First-principles data

Formula	Space group	Case	Theory	Result
cubic ordered Cs2Si2Te1.5Se3.5	P2_13	temperature: 300	Boltzmann equation in PET-MAD, on a structure that the potential relaxed and DFT didn't	mean ratio of phonon linewidth to phonon frequency at 300 K from the Boltzmann equation with MLIP force constants 8.92 %
hexagonal ScNbB4	P6/mmm	-	r2SCAN	mass density 5.27 g/cm3; cohesion energy 6.81 eV per atom; DOS at the Fermi level 0.149 per eV per atom
AgHg2GaTe4	I-42m	-	HSE06+D3	calculated band gap 0.73 eV
Cs2AlOHF5	P2	-	r2SCAN+rVV10	mass density 4.05 g/cm3; cohesion energy 4.45 eV per atom
orthorhombic Sr2AuSi3	Fddd	-	Meep, on r2SCAN	wire grid polariser extinction ratio (ER) at 365 nm 30.5 dB; optical transmittance of the wire grid at a wavelength of 365 nm 65 %
monoclinic HfV2O6	C2/m	-	r2SCAN+U	site magnetic moment (max.) 0.73 Bohr magnetons; μ0M 0.00 T; energy change from FM to the most stable non-FM ordering -1 meV per magnetic atom
monoclinic CoGaO3	C2/m	(40-1) surface plane, non-spin-polarized	r2SCAN	surface formation energy 1.29 J/m2
monoclinic Li2LuScCO2	P2_1/m	-	HISS	calculated Eg (HISS) 1.70 eV; calculated HISS minimum direct gap minus fundamental gap 0.01 eV